ordered In$_{0.5}$Al$_{0.5}$Sb [R3m]
functional: HSE06 hybrid DFT
volume per atom: 32 Å³ per atom

LaHCl$_{2}$ [R3m]
functional: PET-MAD-S 1.6+D3(BJ) (machine-learned potential)
volume per atom: 23 Å³ per atom

LaGa$_{6}$Si [P4/mmm]
functional: BEEF-vdW
volume per atom: 21 Å³ per atom

RbNa2LaI6 [R3]
functional: SevenNet-l3i5+D3(BJ) (machine-learned potential)
volume per atom: 42 Å³ per atom